compound, symmetry, case, functional, E_f(H_i⁺) at the VBM referenced to H2(g) [eV], ΔHf of the defect at EF = E_VBM + Eg/2 in its most favorable growth limit [eV]
TlGeIO6, P312, interstitial H, "the study of a defect (r²SCAN, against HSE06's band edges)", -1.20, 1.11